First-principles data

AlPd [P2_13, No. 198], random substitution of palladium by aluminum, 6.2 defects per 100 lattice sites, i.e. 12% of the Pd sublattice, static lattice, directionally averaged | PBEsol + Kubo-Greenwood (remark: not checked against measurements) | residual resistivity: 73.2 μΩ cm | residual resistivity per defect concentration: 12 μΩ cm per % of sites
SiCl2SiCl3 adsorbed on Sc/Si-terminated ScSi(010) (axes c < a < b) | r²SCAN+rVV10//rev-vdW-DF2 (remark: the same calculation in rev-vdW-DF2 missed its lab check; a bond is so stretched that an adsorbate may be little more than its pieces) | formation energy (against HCl(g), SiH4(g) and H2(g)): -7.11 eV
gas-phase dissociative electron attachment e⁻ + SiEt(NMe2)2 → SiEt(NMe2) + NMe2⁻ | B2GP-PLYP-D3(BJ)//ωB97X-D3(BJ) (remark: not checked against measurements) | thermochemical threshold energy at 0 K: 1.82 eV
2H-molybdenum disulfide, vacancy-vacancy pair (Vac_Mo–Vac_S), 2H polytype, at the measured lattice, charge 0, atom: S with 2 Mo at 2.28 Å, part of the defect | r²SCAN ΔSCF (remark: such values missed their lab check, which had only other elements) | initial-state part of the S 2p shift (relative to the perfect crystal): 0.26 eV
ordered Hf0.5Zr0.5O2 [Cmmm, No. 65], boron substituting for oxygen, 4j position with 2 Hf + 1 Zr coordination, d_mean = 2.10 Å | HSE (remark: an unsure finite-size correction; the host's gap may be too narrow) | transition level above valence band (+5/+3): 3.15 eV | transition level below conduction band (+5/+3): 2.17 eV
polar orthorhombic (Pca21) HfO2 with Si on 3.12% of the cation sites and Sn on 3.12% of the cation sites, stress-free, one quasi-random Hf30SiSnO64 cell | r²SCAN+rVV10 | mean Bader charge of Si: 3.29 e | mean Bader charge of Hf: 2.73 e | mean Bader charge of Sn: 2.60 e | mean Bader charge of O: -1.37 e
BCl2⁻ formation through loss of neutral GeH3 in DEA to gaseous B(GeH3)Cl2 | r²SCAN-D4//ωB97X-D3(BJ) (remark: not checked against measurements) | thermochemical threshold energy at 0 K: 2.12 eV
SiH4(ads) on the clean (001) surface of tetragonal W2N isotypic with β-Mo2N, coverage 0.68 per nm², reacted: split into SiH (on W) and 3 × H (on W), 3 Si-H bonds opened | vdW-DF2 (remark: the surface is metastable, as it has a lower form) | shortest bond from adsorbate H to surface W: 1.76 Å